First-principles data

- tetragonal C1 Ge1 Pb2 (No. 115): revPBE V/N 26.6 A^3/atom
- cubic Cl3 Cs1 Cu1 (No. 221): PET-OMat-S (machine-learned potential) formation energy -1.26 eV/atom
- trigonal ordered In0.5Ga0.5P (No. 156), +0.8% biaxial strain parallel to (0001): PBEsol strain energy per atom 1.314 meV atom⁻¹, mean biaxial stress (tension positive) 1.231 GPa
- rhombohedral As1 Cd2 Cl1 (No. 160), +2.4% biaxial strain parallel to (0001): PET-OMAD-S (machine-learned potential) V/N 29.7 A^3/atom
- tetragonal Hf1 O6 Pb2 Ti1 (No. 99): HSE06 calculated bandgap 2.87 eV
- rhombohedral O3 Tl1 Y1 (No. 155): r2SCAN orientationally averaged effective hole mass (harmonic average) 1.925 m0, arithmetic mean of the Voigt and Reuss shear moduli 43.24 GPa, VRH-averaged elastic modulus E 117.7 GPa, elastic constant C11 228.5 GPa, elastic constant C12 132.7 GPa
- rhombohedral C1 Mo1 Si1 Zr1 (No. 160): PET-OMat-S (machine-learned potential) arithmetic mean of the Voigt and Reuss shear moduli 29.71 GPa, VRH-averaged elastic modulus E 84.05 GPa, elastic constant C11 225.4 GPa, elastic constant C12 124.0 GPa, elastic constant C13 135.8 GPa, elastic constant C33 234.9 GPa
- orthorhombic Al1 O4 Ta1 (No. 36), [001], [010] shear strain component = +2.25%: PET-OMat-S (machine-learned potential) strain energy per atom 1.876 meV atom⁻¹, τ_shear 2.191 GPa
- rhombohedral C2 Ta1 Ti1 (No. 166), +2.4% strain along the [1-100] axis, no transverse cell relaxation: PET-OMAD-S (machine-learned potential) strain energy per atom 8.245 meV atom⁻¹, uniaxial stress (tension positive) 10.46 GPa
- rhombohedral ordered Sc0.8Al0.2N (No. 166), -2.4% biaxial strain parallel to (0001): PET-MAD-S 1.6 (machine-learned potential) V/N 10.2 A^3/atom
- Hf1 Sn1 Te4, nanosheet: r2SCAN (remark: without LO-TO splitting) top zone-centre optical mode 173 cm⁻¹
- GeH2 (P43212), +2.25% shear strain between [100] and [001]: HSE06@PBE calculated Eg^dir 1.995 eV